DFT results

We ran the study of adsorption in HSE06 (starting from r2SCAN's structures) on the (001) surface of NiPtO₃ (P2₁/c) and found that its energy of adsorption of NH₃ from the Heyd–Scuseria–Ernzerhof (HSE06) functional is -2.35 eV.

When the (110) surface of zincblende BeTe (slab: large) is calculated with the study of adsorption in HSE06 (starting from r2SCAN+rVV10's structures), the energy of adsorption of NH₃ from the Heyd–Scuseria–Ernzerhof (HSE06) functional is -1.50 eV.

We ran the study of adsorption in HSE06 (starting from r2SCAN's structures) on the (0001) surface of Mg2BeZn3P4 (P-3m1) and found that its energy of adsorption of NH₃ from the Heyd–Scuseria–Ernzerhof (HSE06) functional is -0.96 eV.